Simulation summary

ScCuB (Cmcm), (100) surface, 5.1 Å film / HSE (remark: doubtful: it includes the strain energy of another functional's geometry) / γ_surf 2.3 J/m^2
W3Mo2 (R-3m, No. 166), (0001) surface, 9.1 Å thick / WC (remark: doubtful: it includes the strain energy of another functional's geometry) / γ_surf 3.9 J/m^2
PbCdSe2 (P6_3mc, No. 186), (10-10) surface, 11.0 Å thick / rev-vdW-DF2 (remark: doubtful: it includes the strain energy of another functional's geometry) / γ_surf 0.3 J/m^2
Ba2SrAu6 (P6/mmm, No. 191), (10-10) surface, 14.3 Å thick / HISS (remark: doubtful: it includes the strain energy of another functional's geometry) / γ_surf 0.7 J/m^2
PdAg3 (P6_3/mmc, No. 194), (10-10) surface, 9.8 Å thick / r2SCAN+D3(BJ) / γ_surf 1.4 J/m^2
Mg2AgInS4 (Cm, No. 8), (010) surface, 10.1 Å thick / r²SCAN / γ_surf 0.5 J/m^2
Ti2Au2C (R-3m, No. 166), (10-11) surface, 5.2 Å thick / AM05 (remark: doubtful: it includes the strain energy of another functional's geometry) / γ_surf 1.9 J/m^2
Hf3MnIr2 (P4/mmm), (110) surface, 9.2 Å film / HSE (remark: doubtful: it includes the strain energy of another functional's geometry) / γ_surf 1.4 J/m^2